* Hf3ZrO8 (space group Pmm2): GGA-PBE (remark: doubtful) orientationally averaged effective hole mass (harmonic average) 1.262 m_e
* layered lithium niobite, -1.2% uniaxial deformation along [0001]: GGA-PBE orientationally averaged effective hole mass (harmonic average) 0.659 m_e, strain energy per atom 1.221 meV atom⁻¹, axial stress under uniaxial loading (tensile positive) -2.920 GPa
* orthorhombic MnFeCo (space group Fmm2): MACE-MPA-0 (machine-learned potential) formation energy 0.0 eV/atom
* trigonal GaAlN2 (space group P3m1), +1% uniaxial deformation along [0001]: GGA-PBEsol volume per atom 11 Å³/atom
* cubic SnSe2O6 (space group Pa-3): GGA-PBEsol volume per atom 16 Å³/atom
* WSe2 (tungsten diselenide), freestanding sheet, +3% equibiaxial in-plane strain: PET-OMat-S (machine-learned potential) (remark: without LO-TO splitting) highest phonon wavenumber at q = 0 (without LO–TO splitting) 292 cm-1
* Pb2SnTi3O9 (space group P4/mmm), at 8 GPa: PBE0 calculated bandgap 3.0 eV
* orthorhombic TaW (space group Cmmm), -3.6% isotropic strain within the (100) plane: r2SCAN meta-GGA average DOS within approximately ±0.2 eV of the Fermi level 0.623 states/eV per atom, ⟨vF⟩ 7.281 10⁵ m/s
* NbVZn6 (space group P4/mmm): DFT-LDA (remark: doubtful: it includes the strain energy of another functional's geometry) formation energy -0.1 eV/atom
* monoclinic LaBi3O8 (space group Cm): TPSS conduction-band effective mass 1.99 m_e
* rhombohedral TaTi4C5 (space group R-3m): GGA-PBEsol volume per atom 10 Å³/atom
* monoclinic MgCdCu4Si2Se8 (space group Pm), -2% isotropic strain within the (001) plane: GGA-PBE calculated minimum direct band gap 0.860 eV